Computed values

We ran HSE06 on r²SCAN geometries on a Ga atom (with a share of the trapped electrons; neighbours O at 1.89, 1.90 and 1.91 Å; nearest metal Zn at 2.49 Å; 3.44 Å from the defect) at interstitial H (charge -1; as a hydroxyl; nearest metals In at 2.5 Å, Zn at 2.6 Å, In at 2.8 Å, Zn at 2.8 Å and Zn at 2.8 Å) in underdense amorphous InGaZnO4 of density 4.75 g/cm³ (remark: such values missed their lab check; a learned potential made the glass; metals trap two of the electrons, and in HSE06 such forms are almost never as stable as charge +1; includes a lasting rearrangement of the glass) and found that its quadrupole coupling C_Q of ⁷¹Ga is 25.8 MHz and its field-gradient asymmetry η is 0.46.